Simulation summary

Compound  Space group  Functional  Remark  Heat of formation [eV atom⁻¹]
Mg₃MnSe₂Te₂  R3m  r2SCAN meta-GGA  not the ground state  -1.12